Task: estimate the GGA-PBEsol result for NbCo3Si2 (P4/mmm).
Answer: energy of formation -0.54 eV per atom

Q: What does r2SCAN+rVV10 give for Mo2Ti3Hf2N7 (R3m)?
A: The energy of formation is -1.49 eV per atom.

Q: What does r2SCAN+rVV10+SOC give for Cu2Te (Cmcm)?
A: The energy of formation is 0.03 eV per atom.
Measurements on Cu2Te (phase not stated) find a formation enthalpy of -10 kcal/mol (298 K).

Task: estimate the MACE-MPA-0 (machine-learned potential) result for AgHgCdSiS4 (I-4) (remark: doubtful: it relaxed to a cell whose proportions differ from the given one's by over 8%).
Answer: energy of formation -0.33 eV per atom

Q: What does LDA give for Pt5Co2SiGe3 (P3m1) (remark: doubtful: it includes the strain energy of another functional's geometry)?
A: The energy of formation is -0.26 eV per atom.

Q: What does LDA give for Pb7Si (P-4m2) (remark: doubtful: it includes the strain energy of another functional's geometry)?
A: The energy of formation is 0.35 eV per atom.

Task: estimate the r²SCAN result for Mg2Cu2PAs (P-6m2).
Answer: energy of formation -0.40 eV per atom

Task: estimate the rev-vdW-DF2 result for Ti2HfS4Se2 (Cm).
Answer: energy of formation -1.44 eV per atom

Q: What does r²SCAN give for Hf2GaAl3 (R-3m)?
A: The energy of formation is -0.51 eV per atom.

Q: What does rSCAN give for Nb3Mo2Al (P4/mmm) (remark: doubtful: it includes the strain energy of another functional's geometry)?
A: The energy of formation is -0.18 eV per atom.

Task: estimate the GGA-PBEsol result for Ge7Si2C3 (P3m1).
Answer: energy of formation 0.49 eV per atom

Q: What does HSE06 give for HfMo5 (Cmmm)?
A: The energy of formation is -0.03 eV per atom.